DFT results

| compound | space group | case | theory | total spin magnetic moment of the cell [Bohr magnetons] | maximum site-projected spin moment [Bohr magnetons] |
|---|---|---|---|---|---|
| Mg3Al2O6 | R3m | neutral Al vacancy (6-fold site), 44-atom cell | PBEsol | 3 | 0.435 |